Crystal; Case; Functional; Remark; 0/-1 trap level above the Si0.75Ge0.25 valence band edge [eV]
a Si dangling bond (backed by three O) with added S near the interface of SiO2 on Si0.75Ge0.25(110) strained to Si; 4.3 Å into the amorphous SiO2 from interface 2; DFT (r2SCAN); "one site in one model; a lower structure may be missing; the same calculation in HSE06 missed its lab check"; 0.05